Compound & Symmetry & System & Method & Heat of solution of oxygen on the nitrogen sublattice [eV] & N-site substitutional solution enthalpy of O at solute saturation [eV] & ΔV per O-for-N substitution [Å³] \\
\hline
zeta-dimanganese nitride & - & dilute limit of O doping & r²SCAN & -2.96 & 0.81 & 3.9 \\
monoclinic W$_2$N$_3$ (ditungsten trinitride) & Cm & dilute limit of O doping & r²SCAN & -2.71 & 0.40 & 0.4 \\
hexagonal ZnHf$_4$N$_3$ & P6$_3$/mmc & dilute limit of O doping & r²SCAN & -4.55 & 0.96 & 0.5 \\
Ti5TaN6 & C2/m & dilute O solute & r²SCAN & -3.88 & 0.37 & 1.3 \\